First-principles data

When ZnHgSTe in R3m (at 8 gigapascals) is calculated with DFT (LDA) (remark: without LO-TO splitting), the highest zone-center phonon frequency is 375 cm-1.
When InBBi2 in R3m is calculated with DFT (r2SCAN), the formation energy is 0.56 eV/atom.
We ran DFT-PBE on NbScO₄ in Cmmm ([100] axis strained uniaxially by -0.75%) (remark: without LO-TO splitting) and found that its highest zone-center phonon frequency is 783 cm-1.
When MgAl7 in R-3m is calculated with PET-MAD-S 1.6 (machine-learned potential), the elastic constant C44 is 36.86 GPa.
When PbSiO₃ in Pm-3m (-1.6% biaxial strain parallel to (111)) is calculated with DFT-PBE, the mean electron effective mass is 0.30 m_e.
We ran DFT-PBEsol on a 2D form of CdCl₂ and found that its calculated smallest direct gap is 3.989 eV.
We ran MACE-MPA-0 (machine-learned potential) on moncheite (PtTe₂) (remark: without LO-TO splitting) and found that its highest zone-center phonon frequency is 160 cm-1.
When a sheet of InAl2GaSe6 (+3.6% biaxial strain in its plane) is calculated with PBE+D3(BJ), the mean electron effective mass is 0.20 m_e.